First-principles data

Task: estimate the r²SCAN+rVV10 result for BrCl4LiPb2 [C2/m, no. 12].
Answer: field gradient Vzz (Li) 0.061 ×10²¹ V/m², field gradient's asymmetry (Li) 0.66, quadrupole coupling size (Li) 0.059 MHz, highest NQR line (Li) 0.032 MHz, field gradient Vzz (Pb) 14.5 ×10²¹ V/m² and field gradient's asymmetry (Pb) 0.17